Computed values

Task: estimate the r2SCAN+D3(BJ) result for TeSe2 (C2) (-2% [010] uniaxial strain).
Answer: volume 28.8 Å³ per atom

Task: estimate the PBEsol result for ordered Hf0.5Zr0.5Mo2 (F-43m).
Answer: volume 17.7 Å³ per atom

Q: What does MACE-MPA-0 (machine-learned potential) give for Zr2TaSiC4 (P3m1) (biaxial ε_∥ = +1.5%, (11-20) plane)?
A: The volume is 14.7 Å³ per atom.

Task: estimate the PBEsol result for Ga2AlNP2 (I-4m2) (+3% [001] uniaxial strain).
Answer: volume 17.1 Å³ per atom

Q: What does BEEF-vdW give for CsRbSe (F-43m)?
A: The volume is 49.8 Å³ per atom.

Q: What does PET-OMAD-S (machine-learned potential) give for CuSnBi (F-43m)?
A: The volume is 23.7 Å³ per atom.

Q: What does rVV10 give for YHBrI (P63mc) (-2% [0001] uniaxial strain)?
A: The volume is 24.2 Å³ per atom.

Task: estimate the AM05 result for Ir3Ga2Al (P4/mmm).
Answer: volume 13.6 Å³ per atom

Q: What does r2SCAN give for γ-molybdenum monocarbide (biaxial ε_∥ = -2%, (0001) plane)?
A: The volume is 10.0 Å³ per atom.

Q: What does PBEsol give for Cs2Sr2PBi (P4mm)?
A: The volume is 42.7 Å³ per atom.

Q: What does rSCAN give for ScAlN2 (Pmmn)?
A: The volume is 9.9 Å³ per atom.

Task: estimate the HSE06 result for Ta2RuCN2 (Pm).
Answer: volume 11.2 Å³ per atom